Computed values

compound & symmetry & system & theory & remark & result \\
\hline
monoclinic hafnium(IV) oxide & - & complex of a Nb substitutional on Hf and a Si substitutional on Hf, total magnetic moment 2 μB for q = -1 and 1 μB for q = -2, metastable configuration at q = -1 & r²SCAN & may be a broken-symmetry spin state & mass-weighted displacement ΔQ between charge states -1 and -2 1.44 amu^½ Å; max. atomic displacement, -1/-2 0.13 Å \\
zincblende gallium monoarsenide & - & complex of a N substitutional on As and an As monovacancy, M$_{tot}$ = 0 μ_B at q = +3, M$_{tot}$ = 1 μ_B at q = +2 & r²SCAN & one charge is never the lowest (negative U); one charge would lose its carrier to a band & mass-weighted displacement ΔQ between charge states +3 and +2 4.97 amu^½ Å; max. atomic displacement, +3/+2 0.35 Å \\
sapphire (aluminum(III) oxide) & - & Hg substitutional on Al, M$_{tot}$ = 1 μ_B at q = 0, M$_{tot}$ = 0 μ_B at q = -1 & r²SCAN & - & mass-weighted displacement ΔQ between charge states 0 and -1 3.75 amu^½ Å; max. atomic displacement, 0/-1 0.24 Å \\
elemental silicon-I & - & complex of a substitutional Zn dopant and F in an interstitial position, M$_{tot}$ = 1 μ_B at q = 0, M$_{tot}$ = 0 μ_B at q = -1 & DD-r2SCAN & - & mass-weighted displacement ΔQ between charge states 0 and -1 1.61 amu^½ Å; max. atomic displacement, 0/-1 0.16 Å \\
O vacancy near the amorphous SiO$_2$/β-Ga$_2$O$_3$(010) interface & - & 0.8 Å into the β-Ga2O3 from interface 1, at a site bonded to 2 Ga + 1 Si & HSE & one site in one model; includes a wider rearrangement of the stack; this method missed its lab check; includes rebonding & mass-weighted displacement ΔQ between charge states +2 and 0 18.4 amu^½ Å \\
InGaZnO4 & P2/m & Sn on Ga's site next to a vacancy of Zn, with its cations ordered, net spin 1 μB at charge 0 and 0 μB at charge -1 & DD-r2SCAN & one charge is never the lowest (negative U) & mass-weighted displacement ΔQ between charge states 0 and -1 2.76 amu^½ Å; max. atomic displacement, 0/-1 0.12 Å \\
beta-trisilicon tetranitride & P6$_3$/m & complex of a B substitutional on Si and a N monovacancy, N site with 3 Si ligands, mean bond length 1.73 Å, net spin moment 0 μB when the charge is 0 and 1 μB when it is -1 & r²SCAN & one charge is never the lowest (negative U) & mass-weighted displacement ΔQ between charge states 0 and -1 1.71 amu^½ Å; max. atomic displacement, 0/-1 0.21 Å \\
quartz (silicon(IV) oxide) & P3$_2$21 & complex of a C substitutional on Si and H in an interstitial position, total magnetic moment 0 μB for q = +1 and 1 μB for q = 0, metastable configuration at q = +1 & HSE & it has rearranged away from the named sites; one charge is never the lowest (negative U) & mass-weighted displacement ΔQ between charge states +1 and 0 2.71 amu^½ Å; max. atomic displacement, +1/0 0.61 Å \\
cubic diamond (carbon) & - & substitutional Pt dopant, total magnetic moment 2 μB for q = 0 and 3 μB for q = -1, metastable configuration at q = 0 & r²SCAN & - & mass-weighted displacement ΔQ between charge states 0 and -1 1.10 amu^½ Å; max. atomic displacement, 0/-1 0.09 Å \\
zincite (zinc monoxide) & - & complex of a N substitutional on O and a Zn monovacancy, total magnetic moment 0 μB for q = +3 and 1 μB for q = +2, metastable configuration at q = +2 & HSE & it has rearranged away from the named sites; the same atoms are lower as another defect; one charge is never the lowest (negative U) & mass-weighted displacement ΔQ between charge states +3 and +2 3.95 amu^½ Å; max. atomic displacement, +3/+2 0.26 Å \\
hexagonal La2O3 & P-3m1 & Cu on La's site, net spin 0 μB at charge 0 and 1 μB at charge -1 & HSE & it has rearranged away from the named sites & mass-weighted displacement ΔQ between charge states 0 and -1 2.54 amu^½ Å; max. atomic displacement, 0/-1 0.28 Å \\
interface-adjacent O interstitial in the Al$_2$SiO$_5$/GaN(0001) heterostructure & - & 1.3 Å into the GaN from interface 2, the N face, (000-1), of GaN against Al2SiO5, bonded to 4 Ga at charge +2, bonded to 3 Ga at charge -2 & HSE & one site in one model; includes a wider rearrangement of the stack; this method missed its lab check; includes rebonding & mass-weighted displacement ΔQ between charge states 0 and -2 8.8 amu^½ Å \\